DFT results

defect complex of an oxygen vacancy and an added nitrogen atom near the a-HfO2/a-In3GaZn2O8 heterointerface, 0.5 Å deep in a-In3GaZn2O8, measured from interface 1 by HSE06 (remark: one site in one model; includes a wider rearrangement of the stack; this method missed its lab check) => (+4/+3) charge transition level above the VBM of amorphous In3GaZn2O8 1.25 eV